Computed values

1. ordered NbAs0.5P0.5 [Imm2], (010) face, film 3.4 angstroms in thickness: PET-OMat-S (machine-learned potential) surface energy 1.8 J/m2
2. intermetallic CoAl6 [I4/mmm], (100) face, film 5.6 angstroms in thickness: SevenNet-l3i5 (machine-learned potential) surface energy 1.0 J/m2
3. aluminium, (110) face, film 17.0 angstroms in thickness: PBEsol surface energy 1.2 J/m2; vs measured: Al (fcc, Fm-3m): mean surface energy = 1.14 J/m²
4. tantalum niobium carbide (TaNb2C3) [I4/mmm], (001) face, film 6.7 angstroms in thickness: MACE-MPA-0 (machine-learned potential) surface energy 1.8 J/m2
5. magnesium zinc oxide (MgZn2O3) [Imm2], (010) face, film 9.7 angstroms in thickness: PBE (remark: doubtful: it includes the strain energy of another functional's geometry) surface energy 1.0 J/m2
6. ordered Cd0.5Hg0.5S0.5Se0.5 [R3m], (11-20) face, film 8.5 angstroms in thickness: Stillinger-Weber (force field) surface energy 0.7 J/m2
7. praseodymium [P63/mmc], (0001) face, film 8.3 angstroms in thickness: PBEsol surface energy 1.1 J/m2
8. ordered Ga0.5Al0.5As0.5Sb0.5 [P3m1], (11-20) face, film 6.2 angstroms in thickness: PET-OMat-S (machine-learned potential) surface energy 0.5 J/m2
9. ordered Hf0.5Ti0.5O2 [P2/c], (001) face, film 7.6 angstroms in thickness: PBE (remark: doubtful: it includes the strain energy of another functional's geometry) surface energy 1.0 J/m2
10. zinc-blende aluminum monophosphide, (110) face, film 9.7 angstroms in thickness: LDA surface energy 1.1 J/m2
11. AgO4I [I-42m], (100) surface, 13.0 Å film: RPBE (remark: doubtful: it includes the strain energy of another functional's geometry) surface energy -0.1 J/m2
12. titanium niobium germanide (TiNbGe2) [Cmmm], (010) face, film 4.7 angstroms in thickness: PET-OMAD-S (machine-learned potential) surface energy 1.0 J/m2
13. BaC2MgO6 [R-3m], (11-20) face, film 7.5 angstroms in thickness: r2SCAN surface energy 0.9 J/m2
14. CCaFKO3 [P-6m2], (11-20) face, film 7.7 angstroms in thickness: SevenNet-l3i5 (machine-learned potential) surface energy 0.4 J/m2
15. rutile germanium oxide, (101) face, film 9.7 angstroms in thickness: MACE-MPA-0 (machine-learned potential) surface energy 1.4 J/m2
16. zinc indium aluminum sulfide (ZnInAlS4) [R3m], (11-20) face, film 4.0 angstroms in thickness: PBE surface energy 0.2 J/m2
17. palladium nickel germanide (PdNiGe2) [Pmn21], (100) face, film 5.3 angstroms in thickness: r2SCAN surface energy 1.3 J/m2
18. GeO4Ti [Pmn21], (100) face, film 4.4 angstroms in thickness: PBE (remark: doubtful: it includes the strain energy of another functional's geometry) surface energy 1.8 J/m2
19. HfSiO4 [P21/c], (001) surface, 5.0 Å film: SevenNet-l3i5 (machine-learned potential) surface energy 1.0 J/m2
20. ordered In0.5Al0.5P0.5Sb0.5 [P3m1], (11-20) face, film 4.2 angstroms in thickness: PET-OMat-S (machine-learned potential) surface energy 0.4 J/m2
21. AlAs2In2P [Cm], (010) face, film 4.2 angstroms in thickness: r2SCAN (remark: doubtful: it includes the strain energy of another functional's geometry) surface energy 0.6 J/m2
22. ordered Ge0.5Sn0.5O2 [Cmmm], (010) face, film 9.8 angstroms in thickness: PBE+D3(BJ) (remark: doubtful: it includes the strain energy of another functional's geometry) surface energy 1.4 J/m2
23. Ta5NbN6 [P-62m], (10-10) surface, 9.0 Å film: PBEsol surface energy 3.5 J/m2
24. Al3AsPSb [P3m1], (11-20) face, film 8.2 angstroms in thickness: PBE+D3(BJ) surface energy 0.8 J/m2